Computed values

[r2SCAN] orthorhombic Co2KTe2 (Cmmm): density = 5.42 g cm⁻³, energy above the lowest-energy combination of other phases = 86 meV atom⁻¹, E_coh = 3.34 eV/atom
[HSE06] monoclinic BiTl2CsBr6 (P2_1/c): calculated direct gap E_g^dir = 3.95 eV